formula & space group & case & lab value & method & remark & result \\
\hline
hexagonal TlNi$_{2}$Li & P6$_{3}$/mmc & - & - & DFT-PBE & - & density of states within about 0.2 eV of the Fermi level 0.611 states/eV per atom \\
rhombohedral ordered In$_{0.75}$Ga$_{0.25}$As & R3m & - & - & DFT-r2SCAN & without LO-TO splitting & highest zone-center phonon 253 cm-1 \\
quartz-type BPO$_{4}$ & - & - & density 3.05 g/cm³ (quartz type, sink-float), a = 4.47, c = 9.926 Å (quartz type, single crystal, rotating crystal and Weissenberg) & DFT-PBE & - & density 2.927 g/cm³; mean distance to the nearest neighbour 1.483 Å; lattice constant a 4.547 Å; lattice constant c 10.06 Å; mean distance from the B site to its 4 nearest neighbours 1.473 Å \\
rhombohedral AlInO$_{3}$ & R3 & -1.5% biaxial strain in the (0001) plane, other dimensions held & - & DFT-PBEsol & - & mean in-plane stress, positive in tension -7.190 GPa \\